Calculated properties

| compound | space group | theory | result |
|---|---|---|---|
| CuCrTiS4 | No. 46 | r²SCAN | plasma energy 0.30 eV; RMS Fermi velocity 1.81 ×10⁵ m/s; ħω_p,min 0.20 eV; maximum plasma frequency 0.39 eV; figure of merit ρλ along the optimal transport axis 648 ×10⁻¹⁶ Ω m² |
| NbFeCoIr | No. 47 | r²SCAN | plasma energy 4.48 eV; RMS Fermi velocity 4.04 ×10⁵ m/s; electrical resistivity times electron MFP 11.3 ×10⁻¹⁶ Ω m²; ħω_p,min 4.25 eV; maximum plasma frequency 4.80 eV; figure of merit ρλ along the optimal transport axis 9.71 ×10⁻¹⁶ Ω m² |
| La2Ni3Ga2 | No. 63 | r²SCAN | plasma energy 3.00 eV; RMS Fermi velocity 3.20 ×10⁵ m/s; electrical resistivity times electron MFP 18.6 ×10⁻¹⁶ Ω m²; ħω_p,min 2.79 eV; maximum plasma frequency 3.32 eV; figure of merit ρλ along the optimal transport axis 14.1 ×10⁻¹⁶ Ω m² |
| ZrCuGa2 | No. 123 | r²SCAN | plasma energy 5.04 eV; RMS Fermi velocity 6.88 ×10⁵ m/s; electrical resistivity times electron MFP 14.6 ×10⁻¹⁶ Ω m²; ħω_p,min 4.75 eV; maximum plasma frequency 5.58 eV; figure of merit ρλ along the optimal transport axis 11.4 ×10⁻¹⁶ Ω m² |
| CoNi9Zn2 | No. 123 | r²SCAN | plasma energy 5.06 eV; RMS Fermi velocity 4.19 ×10⁵ m/s; electrical resistivity times electron MFP 10.1 ×10⁻¹⁶ Ω m²; ħω_p,min 4.62 eV; maximum plasma frequency 5.26 eV; figure of merit ρλ along the optimal transport axis 8.89 ×10⁻¹⁶ Ω m² |
| VCuSb | No. 139 | r²SCAN | plasma energy 4.30 eV; RMS Fermi velocity 4.90 ×10⁵ m/s; electrical resistivity times electron MFP 13.8 ×10⁻¹⁶ Ω m²; ħω_p,min 2.47 eV; maximum plasma frequency 4.97 eV; figure of merit ρλ along the optimal transport axis 10.6 ×10⁻¹⁶ Ω m² |
| Cr3C2 | No. 63 | r²SCAN | plasma energy 2.83 eV; RMS Fermi velocity 2.67 ×10⁵ m/s; electrical resistivity times electron MFP 17.3 ×10⁻¹⁶ Ω m²; ħω_p,min 1.31 eV; maximum plasma frequency 3.71 eV; figure of merit ρλ along the optimal transport axis 10.4 ×10⁻¹⁶ Ω m² |
| Co5Ni | P-62m | r²SCAN | plasma energy 6.33 eV; RMS Fermi velocity 4.38 ×10⁵ m/s; electrical resistivity times electron MFP 7.55 ×10⁻¹⁶ Ω m²; ħω_p,min 6.06 eV; maximum plasma frequency 6.47 eV; figure of merit ρλ along the optimal transport axis 6.99 ×10⁻¹⁶ Ω m² |